Q: What does r2SCAN give for Heusler Co₂VSn?
A: The ρ_calc is 8.95 g/cm3, the E_hull (compound itself excluded from the hull) is -2 meV atom⁻¹, the energy of cohesion is 4.43 eV atom⁻¹ and the electronic DOS g(E_F) is 0.91 per eV per atom.

Q: What does r2SCAN+rVV10 give for SrFeP (P4/nmm, No. 129)?
A: The ρ_calc is 4.27 g/cm3, the energy of cohesion is 4.21 eV atom⁻¹ and the electronic DOS g(E_F) is 0.462 per eV per atom.

Task: estimate the r2SCAN result for LiPd₄Al₃ (Im3̄m, No. 229).
Answer: ρ_calc 7.69 g/cm3, E_hull (compound itself excluded from the hull) 8 meV atom⁻¹, energy of cohesion 4.45 eV atom⁻¹ and electronic DOS g(E_F) 0.38 per eV per atom

Task: estimate the r2SCAN result for SrZrPt (F4̄3m, No. 216).
Answer: ρ_calc 7.70 g/cm3, E_hull (compound itself excluded from the hull) 586 meV atom⁻¹, energy of cohesion 4.61 eV atom⁻¹ and electronic DOS g(E_F) 1.03 per eV per atom

Task: estimate the r2SCAN+D4 result for xenotime-type scandium arsenate.
Answer: ρ_calc 4.45 g/cm3 and E_hull (compound itself excluded from the hull) -114 meV atom⁻¹

Task: estimate the r2SCAN result for RhIr (C2/m, No. 12).
Answer: ρ_calc 17.57 g/cm3, E_hull (compound itself excluded from the hull) -4 meV atom⁻¹, energy of cohesion 6.31 eV atom⁻¹ and electronic DOS g(E_F) 0.94 per eV per atom

Q: What does r2SCAN give for Na₂ZnGeS₄ (C2/c, No. 15)?
A: The ρ_calc is 2.98 g/cm3, the E_hull (compound itself excluded from the hull) is 29 meV atom⁻¹ and the energy of cohesion is 3.38 eV atom⁻¹.

Q: What does r2SCAN+rVV10 give for LiGe2P2 (R-3m)?
A: The ρ_calc is 3.90 g/cm3, the E_hull (compound itself excluded from the hull) is 55 meV atom⁻¹, the energy of cohesion is 3.59 eV atom⁻¹ and the electronic DOS g(E_F) is 0.25 per eV per atom.